Calculated properties

α-cristobalite SiO2(101) with 4.9 F per nm², etch step (*O)2SiF2 + CH3F(g) → (*O)SiF3 + *OCH3 (CH3F breaking the Si-O back bond; once the site has reacted with 1 HF), 1.63 nm² cell by HSE06-D3(BJ)//r2SCAN+rVV10 → calculated band gap of the thin slab before the reaction step, including surface states 8.18 eV, energy of the highest occupied state of the initial slab, referenced to vacuum -10.2 eV, vacuum-referenced lowest unoccupied eigenvalue of the slab prior to the step -2.02 eV, calculated E<sub>g</sub> of the thin slab at the TS, surface states included 4.32 eV, calculated post-reaction thin-slab bandgap (products adsorbed, surface states included) 7.78 eV
(100)-oriented Si<sub>0.5</sub>Ge<sub>0.5</sub> with a 2×1 surface whose dimer atoms each carry one Cl, etch step (*Ge)(*Si)(*SiCl)GeCl + Cl2(g) → (*Si)(*SiCl)GeCl2 + *GeCl (Cl2 breaking the Ge-Ge back bond), at the Ge that starts bonded to Cl at 2.16, Si at 2.40, Si at 2.47 and Ge at 2.44 Å, whose 2.44 Å bond breaks, 1.22 nm² cell by r2SCAN+rVV10 (remark: its k-points omit Γ, so the gap may be too wide; one random arrangement of the alloy) → calculated band gap of the thin slab before the reaction step, including surface states 1.48 eV, calculated E<sub>g</sub> of the thin slab at the TS, surface states included 0.32 eV, calculated post-reaction thin-slab bandgap (products adsorbed, surface states included) 1.52 eV